We ran r²SCAN on BiScO3 (C2/m) and found that its shortest Sc–O distance is 2.09 angstrom and its shortest Bi–O distance is 2.11 angstrom.
We ran r²SCAN on Mg₂ZnS₃ (Cc) and found that its shortest Zn–S distance is 2.35 angstrom and its shortest Mg–S distance is 2.44 angstrom.
We ran r2SCAN+rVV10 on SbAsTeSe2 (R3m) and found that its shortest Sb–Se distance is 2.79 angstrom, its shortest As–Te distance is 2.80 angstrom and its shortest As–Se distance is 2.87 angstrom.
When MoN (Pnma) is calculated with r²SCAN, the shortest Mo–N distance is 2.15 angstrom.
We ran r²SCAN on VCoP (Pnma) and found that its shortest Co–P distance is 2.20 angstrom and its shortest V–P distance is 2.41 angstrom.
We ran r²SCAN on Ba₃LaInO₆ (R3̄c) and found that its shortest In–O distance is 2.22 angstrom, its shortest La–O distance is 2.44 angstrom and its shortest Ba–O distance is 2.69 angstrom.
We ran r²SCAN on LuY7O12 (I212121) and found that its shortest Lu–O distance is 2.21 angstrom and its shortest Y–O distance is 2.24 angstrom.
We ran r2SCAN+U on AgMnPO₄ (P1̄) and found that its shortest P–O distance is 1.52 angstrom, its shortest Mn–O distance is 2.08 angstrom and its shortest Ag–O distance is 2.24 angstrom.
We ran r²SCAN on HfVP (Pnma) and found that its shortest V–P distance is 2.42 angstrom and its shortest Hf–P distance is 2.64 angstrom.
We ran r²SCAN on Ca3SbBO3 (P63/mmc) and found that its shortest B–O distance is 1.37 angstrom, its shortest Ca–O distance is 2.36 angstrom and its shortest Ca–Sb distance is 3.20 angstrom.
When Ho₃PON₄ (I4/mcm) is calculated with r²SCAN, the shortest P–N distance is 1.64 angstrom, the shortest Ho–N distance is 2.28 angstrom and the shortest Ho–O distance is 2.33 angstrom.
We ran r²SCAN on La₂Ga₄O₉ (Pbam) and found that its shortest Ga–O distance is 1.80 angstrom and its shortest La–O distance is 2.34 angstrom.
We ran r²SCAN on CdZn₄Se₄S (Imm2) and found that its shortest Zn–S distance is 2.33 angstrom, its shortest Zn–Se distance is 2.45 angstrom and its shortest Cd–S distance is 2.54 angstrom.
We ran r2SCAN+U on Ag₂MnF₆ (P3̄) and found that its shortest Mn–F distance is 1.82 angstrom and its shortest Ag–F distance is 2.39 angstrom.
When Ba₅Nb₂O₁₀ (Cmc2₁) is calculated with r²SCAN, the shortest Nb–O distance is 1.88 angstrom and the shortest Ba–O distance is 2.48 angstrom.
We ran r²SCAN on La₂Ni₅C₃ (P4/mbm) and found that its nearest-neighbour spacing d(C–C) is 1.36 angstrom, its shortest Ni–C distance is 1.86 angstrom and its shortest La–C distance is 2.85 angstrom.
When Bi₂Sn₃Se₆ (R3̄m) is calculated with r2SCAN+rVV10, the shortest Bi–Se distance is 2.86 angstrom and the shortest Sn–Se distance is 2.97 angstrom.
We ran r2SCAN+U on NaTl₂MoF₆ (Fm3̄m) and found that its shortest Mo–F distance is 2.06 angstrom, its shortest Na–F distance is 2.24 angstrom and its shortest Tl–F distance is 3.05 angstrom.
When alpha-Sm₂S₃ (Pnma) is calculated with r²SCAN, the shortest Sm–S distance is 2.79 angstrom.
We ran r²SCAN on YbRu₂P₂ (I4/mmm) and found that its shortest Ru–P distance is 2.33 angstrom and its shortest Yb–P distance is 3.10 angstrom.
We ran r²SCAN on marcasite LiO₂ (Pnnm) and found that its nearest-neighbour spacing d(O–O) is 1.32 angstrom and its shortest Li–O distance is 2.04 angstrom.
We ran r2SCAN+U on InCrTeO6 (P-31c) and found that its shortest Te–O distance is 1.93 angstrom, its shortest Cr–O distance is 1.98 angstrom and its shortest In–O distance is 2.19 angstrom.
When Sc₂Se₂S (Immm) is calculated with r²SCAN, the shortest Sc–S distance is 2.60 angstrom and the shortest Sc–Se distance is 2.67 angstrom.
When CaTeO₄ (Pbcn) is calculated with r²SCAN, the shortest Te–O distance is 1.85 angstrom and the shortest Ca–O distance is 2.35 angstrom.
We ran r2SCAN+rVV10 on BaSeS₂ (P4̄2₁m) and found that its shortest Se–S distance is 2.23 angstrom and its shortest Ba–S distance is 3.25 angstrom.
We ran r²SCAN on Bi2Zr2O7 (Fd-3m) and found that its shortest Zr–O distance is 2.10 angstrom and its shortest Bi–O distance is 2.32 angstrom.
We ran r2SCAN+rVV10 on Sr₂SiTe₂S₂ (P2₁/m) and found that its shortest Si–S distance is 2.13 angstrom, its shortest Si–Te distance is 2.49 angstrom and its shortest Sr–S distance is 3.04 angstrom.
We ran r2SCAN+rVV10 on Na₃Nd₂PaTe₆ (C2/m) and found that its shortest Pa–Te distance is 3.13 angstrom, its shortest Nd–Te distance is 3.17 angstrom and its shortest Na–Te distance is 3.20 angstrom.
We ran r²SCAN on C15 TiCo2 (Fd-3m) and found that its nearest-neighbour spacing d(Co–Co) is 2.36 angstrom and its shortest Ti–Co distance is 2.77 angstrom.
When La₃BiO₇ (Cmcm) is calculated with r²SCAN, the shortest Bi–O distance is 2.09 angstrom and the shortest La–O distance is 2.36 angstrom.
We ran r²SCAN on Ga2P3O9F3 (P63/m) and found that its shortest P–O distance is 1.50 angstrom, its shortest P–F distance is 1.53 angstrom and its shortest Ga–O distance is 1.89 angstrom.
We ran r²SCAN on CuMo2SbO8 (C2/c) and found that its shortest Mo–O distance is 1.78 angstrom, its shortest Sb–O distance is 2.01 angstrom and its shortest Cu–O distance is 2.07 angstrom.